First-principles data

formula  space group  case  method  remark  result
ScPdSb  F-43m  on the lattice of ScNiSb  LDA  -  average nearest-neighbor distance 2.590 Å; mean Pd-site bond distance (CN = 8) 2.590 Å
SrTiO3 (strontium titanium oxide)  P4mm  at 1.5 GPa  PBEsol  doubtful  minimum optical phonon frequency ω_min at the Γ point (imaginary modes negative) 22.32 cm-1
ScTeCl  -  nanosheet, +2.4% uniaxial strain in its plane, at right angles to a shortest lattice vector  LDA  -  valence band maximum below the vacuum level 7.1 eV
CaYb  Pmmn  -0.75% uniaxial strain along [100]  PBEsol  -  V/N 39 Å³ per atom
Ba3SrO4  Pm-3m  +2.25% shear strain between [110] and [001]  PET-OMat-S+D3(BJ) (machine-learned potential)  -  elastic strain energy 1.227 meV atom⁻¹; τ_shear 0.832 GPa
Cu3In2ScO6  P-3m1  -  PBEsol  -  theoretical density 5.832 g/cm^3; average nearest-neighbor distance 1.905 Å; a-axis length 3.273 Å; cell length c 17.22 Å; mean Sc-site bond distance (CN = 6) 2.131 Å
Ti4Nb2C3N3  Pm  -0.8% biaxial strain in the (001) plane  MS2  -  density of electronic states g(E) within roughly 0.4 eV on either side of the Fermi level 0.315 states/eV per atom
CsKTe  F-43m  -  PBEsol  -  incompressibility 12 GPa
MgZn5O6  Cm  -3.6% biaxial strain in the (001) plane, other dimensions held  PBE  -  directional harmonic mean hole mass ⟨1/mh*⟩⁻¹ 0.623 m₀; elastic strain energy 32.25 meV atom⁻¹; average in-plane stress (tensile positive) -12.09 GPa
NaLiPd6  C2/m  -  r2SCAN  -  V/N 15 Å³ per atom
MgTa2O6 (magnesium tantalate)  P-42_1m  -  SevenNet-0 (machine-learned potential)  -  minimum optical phonon frequency ω_min at the Γ point (imaginary modes negative) 66.52 cm-1
ZnCd3S4  Cm  P1 order with 46% unlike pairs  AM05  -  calculated band gap 1.5 eV
MgZnO2  Pmc2_1  -  SevenNet-l3i5 (machine-learned potential)  -  V/N 12 Å³ per atom
TiTaC2  P4/mmm  -  r2SCAN  without LO-TO splitting  ω_max(Γ) 626 cm-1
WMoSTe3  P3m1  -  rev-vdW-DF2  -  V/N 23 Å³ per atom
HfS3 (hafnium trisulfide)  -  nanosheet, +2.4% biaxial strain in its plane  r2SCAN  -  average in-plane stress (tensile positive) 3.028 N/m